r2SCAN+rVV10 run on amorphous SiBCN with 8% H (modelled as Si28B24N54C8H10), one He atom, at one cell's bottleneck, in a ring of 4 Si, 5 B and 9 N atoms, centred 1.82 Å from the nearest atom of the undisturbed glass, closest contact He to H 1.91 Å, at the transition state (remark: the glass is a bond-switching model) finished: harmonic wavenumber of the guest with the glass held still (highest mode) = 330 cm-1, harmonic wavenumber of the guest with the glass held still (2nd highest mode) = 220 cm-1
HSE06-D3//r2SCAN+rVV10 run on HfCl4 on aminated monoclinic HfO2(001) bearing 3.8 nm⁻² bridging NH2 and 3.8 nm⁻² bridging OH, associative (non-dissociative) adsorption at 0.95 nm⁻² (remark: not checked against measurements; the surface is metastable, as it has a lower form) finished: adsorption energy (negative if bound) = -2.65 eV
ωB97M-V//ωB97X-D3(BJ) run on the gas-phase dissociative ionization e⁻ + WCp(CO)(NO) → W(CO)(NO) + Cp⁺ + 2 e⁻ (remark: not checked against measurements; the double hybrid and the other functionals disagree; a ground state's spin is unsure) finished: thermochemical threshold energy at 0 K = 13.49 eV
DFT-r2SCAN run on wurtzite-type Al0.67Sc0.33N doped with magnesium on 2.08% of the cation sites and oxygen on 2.08% of the anion sites, relaxed lattice parameters and positions (zero stress), one Al31Sc16MgN47O SQS, no configurational averaging finished: static permittivity perpendicular to c (at fixed strain) = 9.42, static permittivity along c (at fixed strain) = 12.99
r2SCAN + harmonic transition-state theory run on Si dangling bond with three Si back-bonds in the near-interface region of Si(001) covered by Al2O3, 0.9 Å into the Si from interface 1, the upper (001) face of Si against Al2O3, total charge 0, reaction: Si-H + HF → Si-F + H2 (remark: one path at one site in one model; the bonds that change differ from those named; only H's modes are counted; no tunnelling; not checked against measurements) finished: kinetic isotope effect on the forward rate, hydrogen over deuterium (at 125 °C) = 1.9, kinetic isotope effect on the forward rate, hydrogen over deuterium (at 400 °C) = 1.6, kinetic isotope effect on the reverse rate, hydrogen over deuterium (at 125 °C) = 2.0, kinetic isotope effect on the reverse rate, hydrogen over deuterium (at 400 °C) = 1.9
non-spin-polarized r2SCAN+rVV10//rev-vdW-DF2 in VASP run on reaction SiHCl2* → SiHCl* + Cl* on CsCl-type RuSi(110) (remark: the same calculation in rev-vdW-DF2 missed its lab check; these minima needn't be the lowest) finished: forward barrier from the local minimum just before the transition state = 0.797 eV, reverse barrier from the local minimum just after the transition state = 0.033 eV
HSE06 (partly with r2SCAN force constants) + T-matrix and Boltzmann transport run on 4H-silicon carbide, Bi_Si center, 4H polytype, Si(h) site, q = +1, no phonon-carrier scattering, defect concentration 1×10²⁰ cm⁻³, directionally averaged (remark: the same calculation in r2SCAN missed its lab check on dopants that give free carriers; the defect's scattering is probably a little low; from a small supercell, whose images affect the defect strongly) finished: lattice thermal conductivity at 200 K = 181 W/(m K), lattice thermal conductivity at 400 K = 114 W/(m K), lattice thermal conductivity at 600 K = 84.5 W/(m K)
DFT (LDA) run on Ta,N-codoped monoclinic ZrO2 (P21/c) with Ta on 6.25% of cation sites and N on 3.12% of anion sites, relaxed lattice parameters and positions (zero stress), one Zr30Ta2O62N2 SQS, no configurational averaging (remark: not checked against measurements) finished: shortest edge of the pseudocubic cell = 5.079 Å, middle edge of the pseudocubic cell = 5.165 Å, longest edge of the pseudocubic cell = 5.246 Å
PBEsol on r2SCAN geometries run on ruthenium (Fm-3m), Ta_Ru at the (111) CTB (remark: not checked against measurements) finished: segregation energy (on the site nearest the fault plane, negative if bound) = 0.086 eV, segregation energy (on the lowest site near the fault, negative if bound) = -0.057 eV
DFT-HSE06 run on an O vacancy near the interface of amorphous Al2O3 on amorphous InGa3Zn2O8, 4.2 Å into the amorphous Al2O3 from interface 1, at a site bonded to 4 Al (remark: one site in one model; one charge is only metastable; a lower structure may be missing; this method missed its lab check) finished: transition level above valence band of amorphous InGa3Zn2O8 (+2/+1) = 4.41 eV, transition level below conduction band of amorphous InGa3Zn2O8 (+2/+1) = -1.55 eV, transition level above valence band of amorphous Al2O3 (+2/+1) = 4.07 eV, transition level below conduction band of amorphous Al2O3 (+2/+1) = 1.36 eV, transition level above valence band of amorphous InGa3Zn2O8 (+2/0) = 3.84 eV, transition level below conduction band of amorphous InGa3Zn2O8 (+2/0) = -0.97 eV
DD-r2SCAN run on Si2N2O (Cmc21), Zn on Si's site, net spin 1 μB at charge -1 and 0 μB at charge -2 (remark: such values missed their lab check) finished: vertical emission energy if radiative (electron capture at charge -1) = 4.07 eV, vertical photoionization energy (electron release from charge -2) = 6.24 eV, vertical emission energy if radiative (hole capture at charge -2) = 1.80 eV, vertical photoionization energy (hole release from charge -1) = 3.97 eV
CCSD(T)//ωB97X-D3(BJ) run on gas-phase ion-pair formation e⁻ + SiMeCl3 → SiMeCl2⁺ + Cl⁻ + e⁻ (remark: not checked against measurements) finished: thermochemical threshold energy at 0 K = 8.54 eV